First-principles data

Calculations on orthorhombic InSrP (#62) with PBEsol yield a density of states within about 0.4 eV of the Fermi energy of 0.220 states/eV per atom. With PBEsol+DMFT, we obtain for a neutral S vacancy (next to 2 Mo and 1 Nb) in orthorhombic VMoNb$_2$S$_8$ (#25) (24-atom supercell) a largest long-lived d-shell local moment in the paramagnetic state of 0.763 Bohr magnetons and a largest instantaneous d-shell moment m$_{inst}$ of 1.898 Bohr magnetons. Calculations on a neutral Au vacancy in trigonal InAuSb (#156) (27-atom cell, μ$_i$ = μ$_i$(pure element)) with r²SCAN+SOC (remark: doubtful: it includes the strain energy of another functional's geometry) yield a ΔE$_f$ of 0.59 eV. Calculations on a (100) slab of tetragonal ZnHg$_2$Cd$_2$Te$_5$ (#119) (4.5-Å-thick slab) with SevenNet-l3i5 (machine-learned potential) yield a surface energy γ of 0.10 J/m². Calculations on orthorhombic ZnZr$_2$HfP (#36) with PET-OMAD-S (machine-learned potential) yield a mean atomic volume of 19.2 A^3/atom. Calculations on a (11$\bar{2}$0) slab of hexagonal WNb$_2$CN$_2$ (#187) (4.4-Å-thick slab) with r2SCAN yield an E$_{vac}$ − E$_F$ of 4.15 eV. Calculations on a (010) surface slab of Rh$_2$Ti (slab thickness of about 12 Å) with LDA yield an E$_{vac}$ − E$_F$ of 5.13 eV. Calculations on the (110) surface of YScPd2 (Fm-3m) (4.8 Å film) with PBEsol yield a density of states within about 0.2 eV of the Fermi energy of 0.794 states/eV per atom. With LDA, we obtain for a neutral Zn-on-Ag antisite (site 2 of 4) in tetragonal AlZn$_2$Ag$_9$ (#123) (24-atom cell, μ$_i$ = μ$_i$(pure element)) (remark: doubtful: it includes the strain energy of another functional's geometry) a ΔE$_f$ of 0.16 eV. Calculations on Ge at the Sn position in tetragonal Sn$_2$V$_5$Ti (#115) (1 in every 8 substituted) with HSE06 yield a substitutional energy of -1.18 eV. Calculations on a (10$\bar{1}$0) slab of trigonal AlPd$_3$Sc$_2$ (#164) (7.8-Å-thick slab) with PBEsol yield an E$_{vac}$ − E$_F$ of 3.86 eV. Calculations on orthorhombic HgCd$_3$S$_2$SeTe (#38) with Stillinger-Weber (force field) yield a shear modulus (VRH average) of 27.51 GPa, an aggregate Young's modulus Y (VRH) of 70.54 GPa, a highest zone-center phonon frequency of the computed cell of 357.6 cm-1, an energy relative to the composition-weighted average of Cd$_4$S$_2$SeTe and Hg$_4$S$_2$SeTe in their Amm2 forms of 10.77 meV atom⁻¹, an isotropic Poisson ratio (VRH) of 0.282 and a polycrystalline longitudinal sound velocity of 3.871 km s⁻¹. With r²SCAN+SOC, we obtain for a (001) slab of orthorhombic In$_4$IrLa (#51) (22.3-Å-thick slab) (remark: doubtful: it includes the strain energy of another functional's geometry) a surface energy γ of 0.88 J/m². With r2SCAN, we obtain for a (001) slab of cubic GaCo$_4$Se$_8$ (#216) (15.0-Å-thick slab) an average distance from each atom to its closest neighbor of 2.343 Å, a film thickness measured between the outermost atomic centers of 12.89 Å and a minimum nearest-neighbour distance of 2.234 Å. Calculations on monoclinic GaAl$_5$S$_6$ (#8) with PBEsol+D3(BJ) yield an electron effective mass m* of 0.83 m₀. Calculations on Pb at the Ag position in L12 AgPt$_3$ (1 in every 8 substituted) with HSE06 yield a density of states within about 0.4 eV of the Fermi energy of 0.614 states/eV per atom. Calculations on a (100) slab of tetragonal CoRuCaSi$_2$ (#119) (8.0-Å-thick slab) with r2SCAN yield a density of states within about 0.2 eV of the Fermi energy of 0.570 states/eV per atom. Calculations on a (010) slab of monoclinic BiAg$_5$Te$_6$ (#12) (18.6-Å-thick slab) with HSE06 yield a density of states within about 0.2 eV of the Fermi energy of 0.482 states/eV per atom. Calculations on a neutral Ti vacancy in BaPbTi2O6 (Amm2) (30-atom cell, from the pure elements) with r2SCAN yield a ΔE$_f$ of 13.63 eV. With rVV10, we obtain for a neutral Ge vacancy (site 1 of 7) in monoclinic SnGe$_7$Se$_8$ (#6) (32-atom supercell) (remark: doubtful: the cells may differ in a second way, such as a distortion that only some of them made, so their differences needn't come from the stated change) a computed HOMO-LUMO gap of 0.000 eV. Calculations on W at the Ge position in hexagonal CoMnGe (#194) (1 in every 12 substituted) with HISS yield a density of states within about 0.4 eV of the Fermi energy of 0.244 states/eV per atom, a spin polarisation near the Fermi level of -24.64 %, a total magnetic moment per cell of 52.35 Bohr magnetons and a maximum local spin moment of 3.906 Bohr magnetons. Calculations on a (001) surface slab of PtCo (about 7 Å thick, with rhodium in place of the outermost platinum) with r²SCAN+SOC yield a computed VBM–CBM gap of 0.00 eV. With LDA, we obtain for a (110) slab of hafnon (HfSiO$_4$) (9.3-Å-thick slab) an EA of 3.82 eV. Calculations on tetragonal TaRb$_2$SCl$_5$ (#107) with HSE06+SOC yield a computed widest gap in the density of states around E$_F$ of 3.329 eV and a computed HOMO-LUMO gap of 3.329 eV. With PBEsol, we obtain for CoPt2Pd (P4/mmm) a wavenumber of the lowest-lying optical phonon at the Brillouin zone centre (negative if imaginary) of 86.65 cm-1. With vdW-DF2, we obtain for Ni2Ge (P63/mmc) a density of states within about 0.4 eV of the Fermi energy of 0.556 states/eV per atom. With r²SCAN+rVV10, we obtain for Co substituting for Ge in alpha-cristobalite GeO2 (P41212) (1 in 8) a total magnetic moment per cell of 5 Bohr magnetons and a maximum local spin moment of 3.138 Bohr magnetons. With r2SCAN, we obtain for tetragonal IrCs$_2$FCl$_5$ (#107) a length of lattice vector a of 7.228 Å and a c-axis length of 10.18 Å. Calculations on a neutral Ir-on-Al antisite (next to 8 Rh) in tetragonal Al$_3$Rh$_2$Ir (#123) (24-atom cell, μ$_i$ = μ$_i$(pure element)) with HSE06 (remark: doubtful: it includes the strain energy of another functional's geometry) yield a ΔE$_f$ of 4.19 eV. Calculations on a (110) slab of tetragonal Sc$_5$As$_4$Se (#87) (12.1-Å-thick slab) with PBEsol yield a computed VBM–CBM gap of 0.00 eV. Calculations on Ta at the Nb position in trigonal Nb$_2$HfC$_3$ (#164) (1 in every 8 substituted) with PET-OMat-S (machine-learned potential) yield a substitutional energy of -0.30 eV. With r2SCAN, we obtain for monoclinic Pd$_2$Co$_5$ (#12) a computed VBM–CBM gap of 0.00 eV.